Calculated properties

We ran PET-OMat-S (machine-learned potential) on a (100)-oriented surface of LaPd2Sb2 (space group #129) (4.6 Å thick) and found that its surface energy σ is 0.59 J/m2. We ran DFT-LDA on a (010)-oriented surface of BaAg2SnS4 (space group #23) (10.7 Å thick) (remark: doubtful: it includes the strain energy of another functional's geometry) and found that its surface energy σ is 0.39 J/m2. We ran DFT (PBEsol) on a (001)-oriented surface of theta-CuGa2 (5.8 Å thick) and found that its surface energy σ is 1.02 J/m2. When a (11-20)-oriented surface of hexagonal molybdenum phosphide (9.6 Å thick) is calculated with DFT (PBEsol), the surface energy σ is 2.72 J/m2. When a (010)-oriented surface of ZrGa2-type TiAl2 (12.2 Å thick) is calculated with DFT (PBE), the surface energy σ is 1.56 J/m2. We ran LDA (VWN) on the (001) surface of rock-salt MgS (space group Fm-3m) (13.1 Å film) (remark: doubtful: it includes the strain energy of another functional's geometry) and found that its surface energy σ is 0.60 J/m2. When a (100)-oriented surface of TaW (space group #65) (8.1 Å thick) is calculated with DFT (PBE), the surface energy σ is 3.36 J/m2. When the (101) surface of SrCo2As2 (space group I4/mmm) (7.5 Å film) is calculated with AM05, the surface energy σ is 1.06 J/m2. We ran DFT (PBEsol) on a (0001)-oriented surface of epsilon-indium sulphide (8.8 Å thick) and found that its surface energy σ is 0.10 J/m2. We ran BLYP on a (110)-oriented surface of bcc tantalum metal (11.6 Å thick) and found that its surface energy σ is 1.77 J/m2. Experiment gives Ta (bcc, Im-3m) a mean surface energy of 2.9 J/m² (best value, extrapolated to 0 K). When the (110) surface of chalcopyrite MgSnAs2 (space group I-42d) (8.7 Å film) is calculated with DFT-LDA (remark: doubtful: it includes the strain energy of another functional's geometry), the surface energy σ is 0.71 J/m2. When the (11-20) surface of TlAlPAs (space group P3m1) (6.2 Å film) is calculated with PBE+D3 (remark: doubtful: it includes the strain energy of another functional's geometry), the surface energy σ is 0.56 J/m2. When a (111)-oriented surface of Al2Ru (space group #225) (13.3 Å thick) is calculated with DFT-LDA, the surface energy σ is 1.52 J/m2. When a (100)-oriented surface of NiPdGe2 (space group #31) (5.3 Å thick) is calculated with MACE-MPA-0 (machine-learned potential), the surface energy σ is 1.15 J/m2. We ran DFT (PBEsol) on the (110) surface of TiVGe2Si2 (space group F222) (8.2 Å film) and found that its surface energy σ is 2.24 J/m2. We ran PET-OMAD-S (machine-learned potential) on the (11-20) surface of Si2CGe (space group P3m1) (6.8 Å film) and found that its surface energy σ is 0.56 J/m2.